Calculations on a short-circuited capacitor of tetragonal P4mm PbTiO3(001) with TiN(001) electrodes (17 cation planes thick, ending in PbO, rock-salt TiN strained to fit the film, abrupt single-domain model, at the interface that the polarization points away from) with r²SCAN+rVV10 (remark: not checked against measurements; the electrode is strained by up to 8.1%) yield an areal density of O(film)–Ti(electrode) contacts of 6.6 per nm², a shortest contact distance between film O and electrode Ti atoms of 1.77 Å, an average O(film)–Ti(electrode) bond length of 1.77 Å, an areal density of Pb(film)–Ti(electrode) contacts of 33.2 per nm², a shortest contact distance between film Pb and electrode Ti atoms of 3.31 Å and an average Pb(film)–Ti(electrode) bond length of 3.58 Å.

With r²SCAN+rVV10, we obtain for a short-circuited capacitor of tetragonal P4mm BaTiO3(001) with TiN(001) electrodes (17 cation planes thick, ending in TiO2, rock-salt TiN strained to fit the film, abrupt single-domain model, at the interface that the polarization points toward) (remark: not checked against measurements; the electrode is strained by up to 6.1%) an areal density of O(film)–Ti(electrode) contacts of 12.7 per nm², a shortest contact distance between film O and electrode Ti atoms of 2.01 Å, an average O(film)–Ti(electrode) bond length of 2.01 Å, an areal density of Ti(film)–N(electrode) contacts of 6.4 per nm², a shortest contact distance between film Ti and electrode N atoms of 2.08 Å and an average Ti(film)–N(electrode) bond length of 2.08 Å.

Calculations on a short-circuited capacitor of tetragonal P4mm KNbO3(001) with TiN(001) electrodes (17 cation planes thick, ending in KO, rock-salt TiN strained to fit the film, abrupt single-domain model, polarity named as it started, at the interface that the polarization points toward) with r²SCAN+rVV10 (remark: not checked against measurements; the electrode is strained by up to 6.0%; the film lost most of its polarization as it relaxed) yield an areal density of O(film)–Ti(electrode) contacts of 6.3 per nm², a shortest contact distance between film O and electrode Ti atoms of 1.76 Å, an average O(film)–Ti(electrode) bond length of 1.76 Å, an areal density of K(film)–Ti(electrode) contacts of 31.7 per nm², a shortest contact distance between film K and electrode Ti atoms of 3.03 Å and an average K(film)–Ti(electrode) bond length of 3.43 Å.